parallel bilayer of GaSe-type AlSe on HfSe2 in AbC BccB stacking, stacking listed bottom to top, anions in uppercase, layers strained to a common in-plane lattice constant
functional: HSE06 on r2SCAN+rVV10 geometries
remark: not checked against measurements
valence band maximum relative to the vacuum above (at Γ): -6.080 eV
share of the valence band maximum on layer 1 from the bottom: 100 %
share of the valence band maximum on layer 2 from the bottom: 0.00 %
conduction band minimum relative to the vacuum above (at M): -4.815 eV
share of the conduction band minimum on layer 1 from the bottom: 100 %
share of the conduction band minimum on layer 2 from the bottom: 0.00 %

stack of α-In2Se3 (fourfold side up), α-In2Se3 (fourfold side down) and α-In2Se3 (fourfold side down) (bottom to top) in AcBbA CaAbC BcCaB stacking, sites labeled bottom to top, uppercase for anions and lowercase for cations
functional: r2SCAN+rVV10
remark: not checked against measurements; rough, as the gap is nearly or fully closed
valence band maximum relative to the vacuum above (at 0.30 of the way from Γ to M): -6.706 eV
share of the valence band maximum on layer 1 from the bottom: 0.00 %
share of the valence band maximum on layer 2 from the bottom: 0.00 %
share of the valence band maximum on layer 3 from the bottom: 100 %
conduction band minimum relative to the vacuum above (at Γ): -6.689 eV
share of the conduction band minimum on layer 1 from the bottom: 44 %

bilayer of GaSe-type GaInS2 (S-In-Ga-S from the bottom) on GaSe in AbbA CaaC stacking, stacking listed bottom to top, anions in uppercase, layers strained to a common in-plane lattice constant
functional: HSE06 on r2SCAN+rVV10 geometries
remark: not checked against measurements
valence band maximum relative to the vacuum above (at 0.17 of the way from Γ to K): -5.852 eV
share of the valence band maximum on layer 1 from the bottom: 84 %
share of the valence band maximum on layer 2 from the bottom: 16 %
conduction band minimum relative to the vacuum above (at Γ): -3.886 eV
share of the conduction band minimum on layer 1 from the bottom: 5 %
share of the conduction band minimum on layer 2 from the bottom: 95 %

6-layer WSe2 with AbA BcB CaC AbA CaC AbA stacking, sites labeled bottom to top, uppercase for anions and lowercase for cations
functional: rev-vdW-DF2 with spin-orbit coupling
remark: not checked against measurements
valence band maximum relative to the vacuum above (at Γ): -5.059 eV
share of the valence band maximum on layer 1 from the bottom: 0.00 %
share of the valence band maximum on layer 2 from the bottom: 5 %
share of the valence band maximum on layer 3 from the bottom: 23 %
share of the valence band maximum on layer 4 from the bottom: 41 %
share of the valence band maximum on layer 5 from the bottom: 26 %

a bilayer of GaSe-type Ga2SSe (S-Ga-Ga-Se from the bottom) on H-MoTe2 in AbA CbbC stacking, sites lettered from the bottom, anions in capitals, strained to a common lattice
functional: rev-vdW-DF2
remark: not checked against measurements
valence band maximum relative to the vacuum above: -4.941 eV
conduction band minimum relative to the vacuum above: -3.982 eV

an antiparallel bilayer of CdI2-type ZnBr2 on HfSe2 in AbC BaC stacking, sites lettered from the bottom, anions in capitals, strained to a common lattice
functional: r2SCAN+rVV10
remark: not checked against measurements
valence band maximum relative to the vacuum above (at Γ): -5.820 eV
share of the valence band maximum on layer 1 from the bottom: 100 %
share of the valence band maximum on layer 2 from the bottom: 0.00 %
conduction band minimum relative to the vacuum above (at M): -4.928 eV
share of the conduction band minimum on layer 1 from the bottom: 99 %
share of the conduction band minimum on layer 2 from the bottom: 1 %